{"formula": "In4Sn3O12", "sg": "P1", "xc": "DFT (r2SCAN)", "volume per atom [Å3/atom]": 12}
{"formula": "ordered HfCuSn0.5Si0.5As0.25P0.75", "sg": "Fmm2", "xc": "DFT (PBEsol)", "formation energy [eV atom⁻¹]": -0.6}